Compound; System; Theory; Remark; Initial-state chemical shift of the O 1s binding energy from its mean in the defect-free film [eV]; Initial-state ΔBE(O 1s) vs. the same atom without the defect [eV]
amorphous 3:1:1 indium-gallium-zinc oxide; "O atom (bonded to 2 In, 1 Ga and 1 Zn; 2.73 Å from the defect) at an O vacancy holding one H (charge -1; as H on metal; the missing O was bonded to 2 In and 1 Zn; nearest metals In at 1.6 Å, In at 2.1 Å, In at 2.2 Å, Zn at 2.6 Å and Zn at 3.1 Å)"; DFT (r2SCAN); "not checked against measurements; a learned potential made the glass; it may ionize in a larger cell; metals trap two of the electrons, and in HSE06 such forms are almost never as stable as charge +1; without the cell's charged background, about 0.2 eV higher per unit of positive charge; with the core hole its sign may differ"; 0.39; 0.21
gallium zinc oxide (amorphous, 5 Ga per 1 Zn); "O atom (bonded to 3 Ga; 2.71 Å from the defect) at an O vacancy holding two H (charge +2; as one H on metal and a hydroxyl; the missing O was bonded to 3 Ga; nearest metals Ga at 1.8 Å, Ga at 1.9 Å, Ga at 2.2 Å, Ga at 3.4 Å and Ga at 3.7 Å)"; DFT (r2SCAN); "not checked against measurements; a learned potential made the glass; without the cell's charged background, about 0.2 eV higher per unit of positive charge; with the core hole its sign may differ"; 0.89; 0.47